First-principles data

crystal & space group & theory & Vzz at the Fe nucleus [×10²¹ V/m²] & asymmetry parameter η of the Fe EFG tensor & Vzz at the Al nucleus [×10²¹ V/m²] & asymmetry parameter η of the Al EFG tensor & Al quadrupolar coupling magnitude [MHz] & highest pure quadrupole resonance frequency of aluminum [MHz] \\
\hline
Al2 Fe3 La5 & #199 & DFT (r2SCAN) & 7.50 & 0.42 & 1.86 & 0.25 & 6.61 & 1.96 \\